Simulation summary

compound; symmetry; system; theory; density of states within about 0.4 eV of the Fermi energy [states/eV per atom]
HfRh₆Sb; P4/mmm, #123; neutral interstitial C (Cᵢ), 32-atom cell; optB86b-vdW; 0.689
2H-niobium disulfide; -; -; rev-vdW-DF2; 0.718
ScNiSi₃; Cmmm, #65; neutral native Sc interstitial (Scᵢ), 50-atom cell; r2SCAN+rVV10; 0.221
Sc₈As₃PSe₄; R-3m, #166; S at the Se position (S(Se)) (site 1 of 2), 1 in 8; r²SCAN; 0.407
Au₃F₈; P2₁/c, #14; O at the F position (O(F)) (site 1 of 4), 6.25% O; rVV10; 0.302
Ru5Al6; C2/m; Ni substituting for Al (13-fold site), 1 in 18; HSE; 0.414
V2W; I4/mmm; Cr substituting for V, 1 in 18; HSE; 0.943
Ca3Pt6PdB2; C2/m; -; GGA-PBEsol; 0.267